Simulation summary

layered hexagonal (held flat) Al0.75Sc0.25N with Ca on 2.08% of the cation sites and Si on 2.08% of the cation sites, stress-free, one quasi-random Al34Sc12SiCaN48 cell by r²SCAN+rVV10 => cell volume divided by the number of cation sites 21.39 Å³, lattice constant ratio (c/a) 1.248
Pca2₁ HfO2 with 6.25% Er on cation sites, compensated by vacancies on 1.56% of O sites, (001) thin film, in-plane biaxial strain 0%, one Hf30Er2O63 quasirandom supercell, homogeneous ferroelectric switching with the path passing through the tetragonal polymorph by r²SCAN+rVV10 (remark: the tetragonal structure is no minimum here, so the path may pass by others; 4f levels left out) => transition-state volume per cation 33.44 Å³, calculated energy gap (at the transition state) 4.28 eV
Li/Ti co-substituted wurtzite AlN with cation-site fractions of 8.33% Li and 16.7% Ti, σ = 0, Al36Ti8Li4N48 SQS (one configuration), homogeneous P reversal, wurtzite → h-BN-like → inverted wurtzite by r²SCAN+rVV10 => transition-state volume per cation 20.32 Å³, axial ratio c/a of the saddle-point configuration 1.315, calculated energy gap (at the transition state) 1.36 eV
anion-doped polar o-Hf0.5Zr0.5O2 with 3.12% of the anion sites occupied by N and 1.56% of the O sites vacant as charge compensation, (001) film, biaxial strain ε = -2%, one quasi-random cation arrangement in a Hf16Zr16O61N2 cell by r²SCAN+rVV10 => cell volume divided by the number of cation sites 32.71 Å³, mean polar off-site displacement of the anion sublattice from fluorite 0.287 Å, mean in-plane stress (tensile positive) -10.1 GPa
antipolar orthorhombic (Pbca) Hf0.5Zr0.5O2 with Al on 12.5% of the cation sites and W on 6.25% of the cation sites, stress-free, one quasi-random Hf13Zr13Al4W2O64 cell by r²SCAN+rVV10 => cell volume divided by the number of cation sites 32.31 Å³
polar orthorhombic (Pca21) Hf0.5Zr0.5O2, (011) film, +1% biaxial strain, Hf16Zr16O64 SQS cell, homogeneous polarization switching with polar and spacer layers interchanged by r²SCAN+rVV10 => transition-state volume per cation 34.03 Å³, calculated energy gap (at the transition state) 4.92 eV
La,P:HfO2, orthorhombic Pbcn, 3.12% La + 3.12% P on cation sites, fully relaxed, single Hf30LaPO64 SQS by r²SCAN+rVV10 => cell volume divided by the number of cation sites 36.44 Å³
layered hexagonal (held flat) ZnO with Se on 4.17% of the anion sites, stress-free, Zn48O46Se2 cell by r²SCAN+rVV10 => cell volume divided by the number of cation sites 23.23 Å³, lattice constant ratio (c/a) 1.330
wurtzite ZnO with Na on 16.7% of the cation sites and B on 16.7% of the cation sites, stress-free, one quasi-random Zn32Na8B8O48 cell, lowest unconstrained path found for polarization reversal in 48 formula units by r²SCAN+rVV10 => transition-state volume per cation 23.26 Å³, axial ratio c/a of the saddle-point configuration 1.560, calculated energy gap (at the transition state) 1.59 eV
vacancy-compensated Sc-doped Zn0.67Mg0.33O in the layered hexagonal phase, kept flat, with 8.33% Sc and 4.17% vacancies per cation site, fully relaxed, single Zn26Mg16Sc4O48 SQS by r²SCAN+rVV10 => cell volume divided by the number of cation sites 22.47 Å³, lattice constant ratio (c/a) 1.260
Y-substituted ZnO in the zinc blende structure, 12.5% of cation sites, charge-balanced by empty cation sites (6.25% of cation sites), fully relaxed, single Zn39Y6O48 SQS by r²SCAN+rVV10 => cell volume divided by the number of cation sites 23.61 Å³
Li/Al co-substituted wurtzite ZnO with cation-site fractions of 8.33% Li and 8.33% Al, zero external stress, single Zn40Li4Al4O48 SQS cell, lowest-lying free (unconstrained) switching path found, 48-f.u. cell by r²SCAN+rVV10 => transition-state volume per cation 23.28 Å³, axial ratio c/a of the saddle-point configuration 1.600, calculated energy gap (at the transition state) 1.39 eV
Sr/Nb co-substituted Pca2₁ HfO2 (Sr on 6.25% of cation sites, Nb on 12.5% of cation sites), fully relaxed, one Hf26Nb4Sr2O64 SQS, uniform switching through the tetragonal P4_2/nmc structure by r²SCAN+rVV10 (remark: the tetragonal structure is distorted) => transition-state volume per cation 33.89 Å³, calculated energy gap (at the transition state) 3.38 eV